- CaCoS2O8 (space group C2/m): LAK largest local magnetic moment (spin contribution) 2.757 μB